Calculated properties

At the r2SCAN+rVV10 level, BiF5 (bismuth fluoride) (I4/m) shows a bismuth phonon band centre of 148 cm^-1 and a fluorine phonon band centre of 286 cm^-1. According to r2SCAN+rVV10, AsSeI (P2_1/c) has an arsenic phonon band centre of 147 cm^-1, a selenium phonon band centre of 140 cm^-1 and an iodine phonon band centre of 74 cm^-1. At the r2SCAN+rVV10 level, As2Te3O11 (P-1) shows an arsenic phonon band centre of 325 cm^-1, a tellurium phonon band centre of 177 cm^-1 and an oxygen phonon band centre of 441 cm^-1. According to r2SCAN meta-GGA, BiPdSbO6 (P312) has a bismuth phonon band centre of 91 cm^-1, a palladium phonon band centre of 269 cm^-1, an antimony phonon band centre of 231 cm^-1 and an oxygen phonon band centre of 440 cm^-1.